- LiHf₂N₃ (space group P3̄m1): PET-OMAD-S+D3(BJ) (machine-learned potential) (remark: without LO-TO splitting) ω_max(Γ) 680 cm^-1
- Ag₂SbGaTe₄ (space group C2): PET-OMat-S (machine-learned potential) (remark: without LO-TO splitting) ω_max(Γ) 174 cm^-1
- Ba₃BiAs₄ (space group Immm): rVV10 (remark: without LO-TO splitting) ω_max(Γ) 218 cm^-1
- Sc₄TiNi₅ (space group P4/mmm): MACE-MPA-0 (machine-learned potential) (remark: without LO-TO splitting) ω_max(Γ) 224 cm^-1
- CaLu₂ZrO₆ (space group R3): MACE-MPA-0+D3(BJ) (machine-learned potential) (remark: without LO-TO splitting) ω_max(Γ) 621 cm^-1
- GdY₃Al₄O₁₂ (space group Pm): SevenNet-0 (machine-learned potential) (remark: without LO-TO splitting) ω_max(Γ) 700 cm^-1
- V₃Re₃Sb₂ (space group R32): SevenNet-l3i5 (machine-learned potential) (remark: without LO-TO splitting) ω_max(Γ) 232 cm^-1
- Ba₄RhAu (space group C2/m): GGA-PBEsol (remark: without LO-TO splitting) ω_max(Γ) 102 cm^-1
- AuNi₂InSb (space group P3m1): PET-OMat-S (machine-learned potential) (remark: without LO-TO splitting) ω_max(Γ) 216 cm^-1
- U₂RhC₂ (space group I4/mmm): r²SCAN (remark: doubtful; without LO-TO splitting) ω_max(Γ) 601 cm^-1
- SrY2Cl8 (space group P4/mmm): vdW-DF-C09 (remark: without LO-TO splitting) ω_max(Γ) 275 cm^-1
- LaYLiAl (space group P4mm): PET-OMat-S (machine-learned potential) (remark: without LO-TO splitting) ω_max(Γ) 290 cm^-1
- ScHf₃C₂S₂ (space group P3m1): MACE-MPA-0 (machine-learned potential) (remark: without LO-TO splitting) ω_max(Γ) 468 cm^-1
- Mg₅RhAg (space group P4/mmm): PET-OMAD-S (machine-learned potential) (remark: without LO-TO splitting) ω_max(Γ) 300 cm^-1
- MnFe2B4 (space group Immm): GGA-PBEsol (remark: without LO-TO splitting) ω_max(Γ) 928 cm^-1
- Y6As2Sb3Bi (space group C2/m): PET-OMAD-S (machine-learned potential) (remark: without LO-TO splitting) ω_max(Γ) 190 cm^-1
- Mg₃Zn₃S₄Te₂ (space group P3m1): PET-OMat-S (machine-learned potential) (remark: without LO-TO splitting) ω_max(Γ) 380 cm^-1
- CaCoNiGe₂ (space group I4̄m2): r²SCAN (remark: without LO-TO splitting) ω_max(Γ) 272 cm^-1
- MoVS₂Se₂ (space group P6̄m2): rVV10 (remark: without LO-TO splitting) ω_max(Γ) 383 cm^-1
- HfPtIn (space group P6̄2m): MACE-MPA-0 (machine-learned potential) (remark: without LO-TO splitting) ω_max(Γ) 188 cm^-1
- GaBPAs (space group R3m), (0001)-plane biaxial strain: +2.4%, cell clamped out of plane: BEEF-vdW (remark: without LO-TO splitting) ω_max(Γ) 683 cm^-1
- MnCuGa₂ (space group P4/mmm): MACE-MPA-0 (machine-learned potential) (remark: without LO-TO splitting) ω_max(Γ) 204 cm^-1
- Mg3Ag2P2S (space group P4/mmm): GGA-PBEsol (remark: without LO-TO splitting) ω_max(Γ) 365 cm^-1
- TaWRuNi₅ (space group Amm2): MACE-MPA-0 (machine-learned potential) (remark: without LO-TO splitting) ω_max(Γ) 214 cm^-1